{"compound": "underdense amorphous InGaZnO4 of density 5.53 g/cm³", "system": "O atom (bonded to 1 In and 2 Ga; 3.97 Å from the defect) at an O vacancy holding two H (charge 0; as two H on metals; the missing O was bonded to 1 In, 1 Ga and 1 Zn; nearest metals Zn at 2.6 Å, In at 2.6 Å, Ga at 2.7 Å, Zn at 2.9 Å and Zn at 3.2 Å)", "method": "r²SCAN", "remark": "such values missed their lab check; a learned potential made the glass", "quadrupole coupling C_Q of ¹⁷O [MHz]": 5.51, "field-gradient asymmetry η": 0.33}